DFT results

## FeAgLiF6 (space group C2)
r²SCAN+U results
net moment: 0.00 μB per atom

## OsRuNa2O6 (space group P21/c)
r2SCAN results
density: 6.71 g/cm³
energy above competing phases: 13 meV/atom
cohesive energy: 4.78 eV/atom
states at Fermi level: 0.01 per eV per atom

## AlHSe (space group Pnma)
r²SCAN+rVV10 results
net moment: 0.00 μB per atom

## Fe6ZnInH2 (space group Fm-3m), transition: Curie
PBE disordered spins, mean field results
mean-field Curie temperature from disordered spins: 1461 K

## Mn3HF5 (space group Pmn21)
a study of an altermagnet's splitting in HSE06 (with r²SCAN's k-mesh correction) results
mean altermagnetic splitting in HSE06: 0.026 eV

## Co3O5B (space group P2/m)
r²SCAN+U results
energy of formation: -1.66 eV per atom

## spinel Rh2CoO4
r2SCAN results
density: 7.11 g/cm³
cohesive energy: 4.86 eV/atom

## InNaSe2 (space group R-3m)
a fit to the RPA's screening (on r²SCAN's bands) results
inverse range of the screening: 1.20 Å⁻¹